| Formula | Case | Functional | Remark | Reaction energy (from the separated reactants to the adsorbed products) [eV] |
|---|---|---|---|---|
| a-HfO$_2$ (6.7 OH/nm²) | reaction OctPO3H2 → C8H18O3P* + H* (by O-H scission; OctPO3H2 = octylphosphonic acid), cell footprint 2.39 nm² | r2SCAN+rVV10 | not checked against measurements; one patch of a glass that a learned potential made | -2.91 |